Crystal & Space group & Theory & Remark & Result & measured \\
\hline
PbZnF6 & R-3 & HSE06 hybrid DFT & - & high-frequency dielectric constant ε$_{∞}$ 2.46; refractive index 1.57; optical birefringence 0.021; sub-gap reflectivity R 0.049; electronic dipole polarizability 8.66 Å³ per formula unit & - \\
zinc molybdenum nitride (ZnMoN$_{2}$) & P6$_{3}$mc & HSE06 hybrid DFT & - & high-frequency dielectric constant ε$_{∞}$ 12.0; refractive index 3.46; optical birefringence 0.678; sub-gap reflectivity R 0.304; electronic dipole polarizability 7.87 Å³ per formula unit & - \\
CdZr$_{4}$(PO$_{4}$)$_{6}$ & R$\bar{3}$ & HSE06 hybrid DFT & - & high-frequency dielectric constant ε$_{∞}$ 2.80; refractive index 1.67; optical birefringence 0.000; sub-gap reflectivity R 0.064; electronic dipole polarizability 45.5 Å³ per formula unit & - \\
strontium rhodium tantalum oxide (Sr$_{4}$RhTaO$_{8}$) & Cmmm & r2SCAN meta-GGA & - & high-frequency dielectric constant ε$_{∞}$ 4.64; ε$_{ionic}$ 13.5; refractive index 2.15; optical birefringence 0.074; sub-gap reflectivity R 0.134; electronic dipole polarizability 25.8 Å³ per formula unit & - \\
BaPtSbO$_{6}$ & P312 & HSE06 hybrid DFT & - & high-frequency dielectric constant ε$_{∞}$ 4.50; refractive index 2.12; optical birefringence 0.415; sub-gap reflectivity R 0.129; electronic dipole polarizability 18.1 Å³ per formula unit & - \\
rubidium lanthanum fluoride (RbLaF$_{4}$) & Pnma & HSE06 hybrid DFT & - & high-frequency dielectric constant ε$_{∞}$ 2.30; refractive index 1.52; optical birefringence 0.025; sub-gap reflectivity R 0.042; electronic dipole polarizability 7.27 Å³ per formula unit & - \\
WTeO$_{6}$ & R$\bar{3}$ & HSE06 hybrid DFT & - & high-frequency dielectric constant ε$_{∞}$ 4.88; refractive index 2.21; optical birefringence 0.052; sub-gap reflectivity R 0.142; electronic dipole polarizability 13.1 Å³ per formula unit & - \\
MFM-300(V(IV)) (C$_{16}$H$_{6}$O$_{10}$V$_{2}$) & - & HSE06 hybrid DFT & - & high-frequency dielectric constant ε$_{∞}$ 2.47; refractive index 1.57; optical birefringence 0.361; sub-gap reflectivity R 0.049; electronic dipole polarizability 52.4 Å³ per formula unit & - \\
Gd3Bi5O12 & I-43m & r2SCAN and HSE06 & - & high-frequency dielectric constant ε$_{∞}$ 4.64; ε$_{ionic}$ 13.7; refractive index 2.15; optical birefringence 0.000; sub-gap reflectivity R 0.134; electronic dipole polarizability 44.4 Å³ per formula unit & - \\
SiNF & Pmn2$_{1}$ & HSE06 hybrid DFT & - & high-frequency dielectric constant ε$_{∞}$ 2.80; refractive index 1.67; optical birefringence 0.191; sub-gap reflectivity R 0.063; electronic dipole polarizability 3.01 Å³ per formula unit & - \\
beta-Co2As2O7 & C2/m & HSE06 hybrid DFT & - & high-frequency dielectric constant ε$_{∞}$ 3.85; refractive index 1.96; optical birefringence 0.329; sub-gap reflectivity R 0.105; electronic dipole polarizability 15.3 Å³ per formula unit & - \\
NaH2PO4·2H2O & P212121 & HSE06 hybrid DFT & - & high-frequency dielectric constant ε$_{∞}$ 2.12; refractive index 1.46; optical birefringence 0.046; sub-gap reflectivity R 0.034; electronic dipole polarizability 8.58 Å³ per formula unit & refractive index 1.4629 (at 589 nm) \\
orthorhombic Ni$_{3}$(AsO$_{4}$)$_{2}$ & - & r2SCAN+U and HSE06 & - & high-frequency dielectric constant ε$_{∞}$ 3.82; ε$_{ionic}$ 4.17; refractive index 1.95; optical birefringence 0.019; sub-gap reflectivity R 0.104; electronic dipole polarizability 15.8 Å³ per formula unit & - \\
Cs$_{2}$Mg(SCN)$_{4}$·2H$_{2}$O & C2/c & r2SCAN and r2SCAN+rVV10 & - & high-frequency dielectric constant ε$_{∞}$ 2.88; ε$_{ionic}$ 2.65; refractive index 1.70; optical birefringence 0.175; sub-gap reflectivity R 0.067; electronic dipole polarizability 33.0 Å³ per formula unit & - \\
TlErP2Se6 & P21 & r2SCAN and r2SCAN+rVV10 & - & high-frequency dielectric constant ε$_{∞}$ 7.55; ε$_{ionic}$ 4.98; refractive index 2.75; optical birefringence 0.051; sub-gap reflectivity R 0.218; electronic dipole polarizability 42.0 Å³ per formula unit & - \\
barium iridium oxide (Ba$_{3}$IrO$_{6}$) & P4/mnc & r2SCAN and HSE06 & has imaginary modes & high-frequency dielectric constant ε$_{∞}$ 4.83; refractive index 2.20; optical birefringence 0.010; sub-gap reflectivity R 0.140; electronic dipole polarizability 22.5 Å³ per formula unit; highest LO frequency of the IR-active modes 693 1/cm & - \\